Calculated properties

| Formula | Case | Method | Remark | Bond length d(Cl-W) [Å] | Bond length between adsorbate Cl and surface Al [Å] | Height above the topmost non-hydrogen atom of the adsorbate-free surface [Å] |
|---|---|---|---|---|---|---|
| bare Al(111) | Cl atom (bonded to W, and to Al of the surface; one of 4 alike) of intact adsorbed WCl5, coverage 0.91 per nm² | r2SCAN+rVV10 | may be in another magnetic state | 2.59 | 2.43 | 2.4 |